Computed values

AgNiPdSn (Amm2) by vdW-DF-cx → E_form -0.16 eV atom⁻¹